crystal	space group	method	remark	highest Γ-point phonon frequency [cm⁻¹]
InSeO3F	P2_1/m, #11	SevenNet-0 (machine-learned potential)	without LO-TO splitting	791
ZnPd2Y3	P-3m1, #164	PET-MAD-S 1.6 (machine-learned potential)	without LO-TO splitting	167
Al6Sc2Y	P6/mmm, #191	PET-OMat-S (machine-learned potential)	without LO-TO splitting	399
Zn3Cd2S4Se	I-4m2, #119	MACE-MPA-0 (machine-learned potential)	without LO-TO splitting	299
SnPtS	Pca2_1, #29	PBEsol	without LO-TO splitting	329
Ni2W	P6/mmm, #191	MEAM (force field)	without LO-TO splitting	1164
Pd2ZrO6	P-31m, #162	SevenNet-l3i5 (machine-learned potential)	without LO-TO splitting	691
RuCa2Si2	C2/m, #12	PBEsol	without LO-TO splitting	364
Ga5N2P2Sb	R3m, #160	PET-MAD-S 1.6 (machine-learned potential)	without LO-TO splitting	625
Co2RhMo	P3m1, #156	SevenNet-l3i5 (machine-learned potential)	without LO-TO splitting	277
BiSn2SbTe5	Cm, #8	PET-OMat-S (machine-learned potential)	without LO-TO splitting	134
Cu2Ni7	P-62m, #189	r2SCAN	without LO-TO splitting	290
Ni7Ca3Si2	R-3m, #166	r2SCAN	without LO-TO splitting	425
NbNiO4	I4_1md, #109	MACE-MPA-0 (machine-learned potential)	without LO-TO splitting	754
PdSr3Ba	I4mm, #107	PBEsol	without LO-TO splitting	135
Pd7Pt2	P-31m, #162	PBEsol	without LO-TO splitting	207
ordered HfAs0.5P0.5	R-3m, #166	MACE-MPA-0 (machine-learned potential)	without LO-TO splitting	329
NiMg4O5	C2/m, #12	PBEsol	without LO-TO splitting	571
Ga3Fe2	P-3m1, #164	PBEsol	without LO-TO splitting	301
Co6Pd	I4/mmm	PBEsol	without LO-TO splitting	262
ZnPdRhMg	F-43m, #216	PBEsol	without LO-TO splitting	308
SrNi2Ga2	I4/mmm	SevenNet-0 (machine-learned potential)	without LO-TO splitting	235
ZnY6Se5	C2/m, #12	PET-MAD-S 1.6 (machine-learned potential)	without LO-TO splitting	201
AlCdCuS3	Cm, #8	PBEsol	without LO-TO splitting	462
Pt5Rh5Nb2	C2/m, #12	PET-MAD-S 1.6 (machine-learned potential)	without LO-TO splitting	213
Ba2Pd6SiAs	R-3m	PET-MAD-S 1.6 (machine-learned potential)	without LO-TO splitting	407
Au3Mg5	I4/mcm, #140	EAM (force field)	without LO-TO splitting	540
Al4Cu3	R3m, #160	EAM (force field)	without LO-TO splitting	322
Ga4BAs4Sb	R3m, #160	PET-OMat-S (machine-learned potential)	without LO-TO splitting	597
MoHfSi	P-62m, #189	PBEsol	without LO-TO splitting	414
NiMgN	P4/mmm, #123	PBEsol	without LO-TO splitting	872
La3AuGa3Ge2	P-62m	PBEsol	without LO-TO splitting	195